Calculated properties

With r2SCAN meta-GGA, we obtain for the (100) face of CuIr$_2$Sc$_3$ (Cmmm, No. 65) (slab thickness = 4.6 Å) a vacuum work function of 3.4 eV.